Calculated properties

- Cs4IrH6 (R-3c): r2SCAN+rVV10 ε″ (interband, 0.5 eV) 4.4, ε″ (interband, 0.75 eV) 2.6, ε″ (interband, 1 eV) 1.6, ε″ (interband, 1.25 eV) 0.94, ε″ (interband, 1.5 eV) 0.24, ε″ (interband, 2 eV) 0.30
- Pt2 Sc1 Zr1 (Amm2, no. 38): r2SCAN ε″ (interband, 3 eV) 13, ε″ (interband, 5 eV) 9.8
- Cr1 K3 Np3 S8 (R3̄m, no. 166): r2SCAN+rVV10 mean Bader atomic volume of potassium 21.3 Å3, mean Bader atomic volume of chromium 10.8 Å3, mean Bader atomic volume of neptunium 20.2 Å3, mean Bader atomic volume of sulfur 31.5 Å3
- Hf1 O6 Sr2 Zr1 (Fm3̄m, no. 225): r2SCAN average Sr Bader charge 1.65 e, average Hf Bader charge 2.68 e, average Zr Bader charge 2.66 e, average O Bader charge -1.44 e
- Ba1 Pd1 Sc1 (P4/nmm, no. 129): r2SCAN minimum Sc–Pd interatomic distance 2.73 Å, minimum Ba–Pd interatomic distance 3.57 Å
- B2 S4 Sr1 (I4/m, no. 87): r2SCAN E_above_hull 62 meV/atom, atomization energy per atom 4.75 eV/atom, density 2.88 g/cc
- Ag4 Mn1 S8 Y3 (C2/m, no. 12): r2SCAN shifted to the HSE06 gap RI at 589 nm (8° from the c axis) 2.41, RI at 589 nm (along b) 2.59, refractive index n for 589 nm light polarised nearly normal to the b–c plane 2.98
- As2 O8 Sr1 Zr1 (C2/m, no. 12): r2SCAN shifted to the HSE06 gap RI at 589 nm (along b) 1.74, refractive index at 589 nm in a direction 14° from the a axis 1.76, RI at 589 nm (16° from the c axis) 1.79
- Co1 P1 Sc1 (P2₁/m, no. 11): r2SCAN plasma energy ħω_p 1.85 eV, root mean square (RMS) electron velocity on the Fermi surface 2.16 ×10⁵ m/s, ρ·λ 35.8 ×10⁻¹⁶ Ω m², lowest free-carrier plasma energy 1.17 eV, largest intraband plasma frequency 2.72 eV, electrical resistivity times electron mean free path (ρ·λ) for transport along the best axis 18.8 ×10⁻¹⁶ Ω m²
- CdC₁₀N₂H₈I₂ (Cmmm, no. 65): r2SCAN+rVV10 zz component of the I electric-field-gradient tensor in its principal axis system -21.1 ×10²¹ V/m², EFG asymmetry parameter η at the I site 0.08, absolute value of the nuclear quadrupole coupling constant of iodine 352 MHz, frequency of the uppermost I NQR line 105 MHz
- Cr1 Mg1 O12 P3 Ti1 (R3c, no. 161): r2SCAN+U E_form -2.74 eV/atom
- C₁₄H₁₄B₂N₂O₁₂Pt (P1̄, no. 2): r2SCAN+rVV10 per-atom electron population of the occupied N(2p) states 2.8, occupied N 2p band center relative to the valence band maximum -7.07 eV, per-atom electron population of the occupied H(1s) states 0.5, occupied H 1s band center relative to the valence band maximum -7.25 eV, per-atom electron population of the occupied Pt(5d) states 8.4, occupied Pt 5d band center relative to the valence band maximum -1.79 eV